## Na<sub>2</sub>LaBiTe<sub>4</sub> (No. 10), neutral Bi<sub>i</sub>, 32 atoms per supercell, pure elements as reference
DFT-LDA results
remark: doubtful: it includes the strain energy of another functional's geometry
defect formation enthalpy ΔH<sub>f</sub>: 1.6 eV